Calculations on KBrCl2 (R-3m) with GGA-PBEsol (remark: doubtful) yield a hole mass (harmonic mean over directions) of 2.284 m_e.